[r2SCAN] Hf2 La1 N4 [Pnma]: modulus of elasticity in shear = 91 GPa, elastic modulus = 235 GPa
[r2SCAN+rVV10] Bi2 O4 Sr1 [C2/m], orbitals: Bi O Sr: exfoliation energy = 22.3 meV/Å², Bi s-projected share of the highest occupied states of the isolated monolayer = 5 %, monolayer VBM Bi(p) fraction = 5 %, O s-projected share of the highest occupied states of the isolated monolayer = 0.00 %, monolayer VBM O(p) fraction = 86 %, Sr s-projected share of the highest occupied states of the isolated monolayer = 0.00 %
[r2SCAN] Ge2 Ni1 Pr1 [Cmcm], (1 1 0) slab, without spin polarization: surface energy γ = 1.21 J m-2
[LDA] Ge1 Pb1 Sn1 Y1 [Cmcm]: magnetic moment = 0.00 μB per atom
[r2SCAN+rVV10] Se3 Sr1 Te1 [Pnma]: mean atomic volume = 26.9 Å³/atom
[r2SCAN] TiPt5Cu4 [Cmmm]: magnetic moment = 0.00 μB per atom
[r2SCAN, with faces that a learned potential relaxed and DFT didn't] Ca2 Co2 Re2 Si4 Y1 [I-4m2]: 5 nm particle formation energy from slabs optimized with a machine learning potential rather than DFT = -0.265 eV per atom
[r2SCAN] Ag3 S4 Sb1 [Pmn21], (1 2 0) slab: surface energy γ = 0.17 J m-2
[HSE06] Nd2(C2H10N2)(SO4)4 [P-1] (remark: 4f levels left out): calculated smallest direct band-gap energy Eg,dir = 7.69 eV
[r2SCAN] K4 O25 W6 Zn5 [R3]: formation energy from the elements = -2.11 eV per atom
[r2SCAN+rVV10] NbVO5 [Pmn21]: mass density = 4.09 g/cc, decomposition energy ΔEd (compound minus competing phases) = 62 meV atom⁻¹, cohesive energy Ec = 6.38 eV per atom
[r2SCAN] Al1 Br6 In1 Ni1 [P21/m]: mean atomic volume = 35.0 Å³/atom
[r2SCAN+rVV10] CdZn2Be2S5 [P1]: formation energy from the elements = -1.02 eV per atom
[r2SCAN+rVV10] Cd1 Ge1 Li2 Se4 [Pmn21]: formation energy from the elements = -0.87 eV per atom
[r2SCAN] Ga2 Ir1 Ta7 [P2/m]: mass density = 15.77 g/cc, decomposition energy ΔEd (compound minus competing phases) = 55 meV atom⁻¹, cohesive energy Ec = 7.20 eV per atom, total DOS at the Fermi energy = 0.75 per eV per atom
[r2SCAN] Ti9Ru15Ge8 [Amm2]: formation energy from the elements = -0.73 eV per atom